Task: estimate the RPBE on r2SCAN+rVV10 geometries result for single Ti atom on free-standing monolayer 1H-MoSe₂ with a V_MoSe6 vacancy complex (one Mo and its six Se neighbours missing) (remark: not checked against measurements; may not be converged; the empty opening is metastable; leaving the opening costs more).
Answer: barrier to pass through the sheet from its deepest site 0.57 eV

Task: estimate the r2SCAN+rVV10 result for the reaction O-W(NtBu)2(NMe2)* + H2O → O-W(NtBu)2(OH)* + HNMe2 (co-reactant's ligand exchange; following O-H* + W(NtBu)2(NMe2)2 → O-W(NtBu)2(NMe2)* + HNMe2; the grafted W is bonded to two O of the surface) on hydroxylated monoclinic HfO₂(1̄11) with 2.3×10¹⁴ cm⁻² terminal and 2.3×10¹⁴ cm⁻² bridging OH groups (slab model with a 1.31 nm² lateral cell).
Answer: length of the new W-O bond in the product 2.02 Å

Q: What does HSE06 on r2SCAN geometries give for an O atom (bonded to 3 Ga; 3.69 Å from the defect) at interstitial H (charge -1; as H on metal; nearest metals Zn at 1.6 Å, Ga at 1.8 Å, Ga at 2.7 Å, Ga at 2.8 Å and Ga at 2.8 Å) in amorphous gallium zinc oxide with an atomic Ga:Zn ratio of 5:1 (remark: such values missed their lab check; a learned potential made the glass; usually not the lowest form at this charge)?
A: The quadrupole coupling C_Q of ¹⁷O is 5.84 MHz.

Task: estimate the HSE06 ΔSCF on r2SCAN+rVV10 geometries result for a C atom (in C2H5O2; bonded to 3 H and C) of reacted acetic acid (turned into C2H5O2 (with H from the slab, on Si)) on α-cristobalite SiO2(101) with 4.9 Si-H per nm² (coverage 0.61 per nm²) (remark: its lab check passed, but had no case like this; other products may be lower).
Answer: core-level C 1s binding energy (from the vacuum level of the adsorbate-free surface, calibrated to one measured line) 290.51 eV

Task: estimate the optB86b-vdW on r2SCAN geometries result for Sc diffusion by exchange with a vacancy in ruthenium (Ru) in P6₃/mmc (substitutional on the Ru site, paired with V_Ru) (remark: not checked against measurements).
Answer: migration barrier (in all three dimensions) 2.20 eV, top of the highest hop in which the guest moves (above the lowest guest-vacancy pair) 0.37 eV and solute-vacancy binding energy (positive if they attract) 0.37 eV

Task: estimate the r2SCAN+rVV10 result for the band of the symmetric Mo-O stretch of O bonded to Mo (one mode per cell) at the reacting site after the step N-H* + MoO2Cl2 → N-MoO2Cl* + HCl on Si(100)-(2×1) surface made up of H–Si–Si–NH₂ dimers with all NH₂ groups on one side of the row (computational cell 1.2 nm² in area) (remark: not checked against measurements; the product may have lower forms).
Answer: infrared intensity (per cell, field normal to the surface) 0.7 km/mol

Task: estimate the r²SCAN result for the Be_Ga–B_Ga complex in wurtzite gallium nitride (lowest-energy configuration for each charge state) (remark: the pair may not be bound; not checked against measurements).
Answer: lowest principal value of the elastic dipole (positive if it expands the crystal) (charge -1, Fermi level at the valence band top) -26.4 eV, middle principal value of the elastic dipole (positive if it expands the crystal) (charge -1, Fermi level at the valence band top) -25.4 eV and highest principal value of the elastic dipole (positive if it expands the crystal) (charge -1, Fermi level at the valence band top) -21.1 eV

Task: estimate the HSE result for nitrogen on the silicon site near the HfO₂/silicon(001) interface (1.8 Å deep in Si, interface 1, top HfO₂/Si(001) interface) (remark: one site in one model; one charge is only metastable; includes a wider rearrangement of the stack; this method missed its lab check).
Answer: transition level above valence band of Si (+1/-1) -0.37 eV, transition level above valence band of Si (0/-1) -0.91 eV and transition level above valence band of Si (-1/-3) 1.83 eV

Q: What does rev-vdW-DF2 give for an ordered monolayer of the alcohol C12H26O (R-OH → RO* + H*, R = dodecyl, H* on a surface anion) on bare AlN(10-10) (2.59 molecules per nm², 2 per cell) (remark: not checked against measurements)?
A: The reaction energy per molecule (from the uncoated surface and the gas, negative if favourable) is -4.04 eV and the reaction energy per area (from the uncoated surface and the gas, negative if favourable) is -10.5 eV/nm².

Task: estimate the LAK on r2SCAN geometries result for an O atom (bonded to 1 In and 3 Zn at 1.94 to 2.30 Å) in amorphous indium zinc oxide with an atomic In:Zn ratio of 2:1 (defect-free, melt-quenched sample 5) (remark: such values missed their lab check; a learned potential made the glass).
Answer: quadrupole coupling C_Q of ¹⁷O -1.95 MHz

Task: estimate the rev-vdW-DF2 result for the reaction WH2Cp2* → WH2(cyclo[CCHCHCHCH])(Cp)* + H* on W(110) (remark: this method missed its lab check; an adsorbate's ring lies on the surface, and has nearly left its metal; it probably has a faster way to split).
Answer: activation barrier from the adsorbed reactant 0.75 eV

Task: estimate the rev-vdW-DF2//r2SCAN+rVV10 result for F/ZrN(100) with 9.5 F atoms nm⁻² adsorbed on the originally clean surface (periodic surface cell, 0.84 nm² in area) (remark: a rebuilt layer, which a real surface needn't reach).
Answer: work function 5.57 eV and change in work function from the unmodified surface 2.85 eV

Q: What does r2SCAN + harmonic transition-state theory give for one carbon atom introduced into the amorphous TiSi structure (without quantum tunnelling, averaged across cells) (remark: not checked against measurements; a site's energy may be too low, if the glass itself settled; a most stable site has a host atom moved to another place, and a lower one may have been missed; for H in metallic glasses such barriers are mostly above the measured ones; a learned potential made the glass; may be off by several orders of magnitude)?
A: The log10 of the diffusivity in m²/s (25 °C) is -45.3.

Q: What does DD-RSH-CAM give for the point defect Fe_La in A-lanthanum oxide?
A: The distance from the Fe atom to its nearest neighbour, O (charge -1) is 1.97 Å, the displacement of the Fe atom from the lattice site (charge -1) is 0.41 Å, the distance from the Fe atom to its nearest neighbour, O (charge -2) is 1.89 Å, the displacement of the Fe atom from the lattice site (charge -2) is 1.04 Å, the distance from the Fe atom to its nearest neighbour, O (charge -3) is 1.89 Å and the displacement of the Fe atom from the lattice site (charge -3) is 0.93 Å.

Task: estimate the r2SCAN on HSE06 geometries result for the point defect Se_C in carbon (C) in Fd3̄m (charge -1, spin 1/2, about Cs symmetry, nucleus: C with 4 C at 1.53 to 1.59 Å, 2.7 Å from the atom with the most spin, mean of 2 alike) (remark: this charge is never the stable one; probably depends on the cell's size; in a test radical the isotropic part was over 25% off the all-electron value).
Answer: isotropic ¹³C hyperfine coupling a 69.9 MHz and axial ¹³C hyperfine coupling b (A∥ = a + 2b) 0.40 MHz

Q: What does rev-vdW-DF2//r2SCAN+rVV10 give for the removal of one surface atom as ZrF4(g) on hydroxylated m-ZrO₂(001) (7.5 bridging OH nm⁻²) after exchange of 5.6 OH nm⁻² for F (periodic surface cell, 1.07 nm² in area) (remark: not checked against measurements; an upper bound)?
A: The removal energy (at the easiest site found, with any ligands taken from the surface) is 4.80 eV.